Computed values

Calculations on Ti2GeO6 (space group C222) with DFT-PBEsol (remark: doubtful: the cell and its end members may not have kept one structure) yield a mixing enthalpy with respect to P6222 TiO2 and P6222 GeO2 of -19.22 meV atom⁻¹. Calculations on TiGe2O6 (space group C222) with DFT (r2SCAN) (remark: doubtful: the cell and its end members may not have kept one structure) yield a mixing enthalpy with respect to P6222 TiO2 and P6222 GeO2 of -15.84 meV atom⁻¹.